{"formula": "TiN", "sg": "Fm-3m", "case": "ordered alloy with Mn on 1 of 8 Ti sites, neutral Ti7MnN8 cell of symmetry Fm-3m, in tension along [100], other stresses relaxed", "xc": "r2SCAN", "magnetic moment (per 16-atom cell, at 12.5% tensile strain) [μB]": 3.5, "magnetic moment (per 16-atom cell, at 15% tensile strain) [μB]": 3.3, "magnetic moment (per 16-atom cell, at 17.5% tensile strain) [μB]": 3.11, "magnetic moment (per 16-atom cell, at 20% tensile strain) [μB]": 2.99}